- TiSnS4 in P3m1, Sb substituting for Sn, 1 in 4: LDA (remark: doubtful: the moment doesn't fit the electron count, so bands are partly filled on this k-mesh) total spin magnetic moment of the cell 0.523 Bohr magnetons, maximum site-projected spin moment 0.064 Bohr magnetons